At the rMS-RPBEl level, Ba$_{2}$Y$_{2}$AgAuTe$_{6}$ (space group Amm2) shows a hole effective mass (harmonic mean over directions) of 0.306 m0 and an enthalpy of mixing ΔH$_{mix}$ from the Cmcm end members BaYAgTe$_{3}$ and BaYAuTe$_{3}$ of -0.194 meV/atom.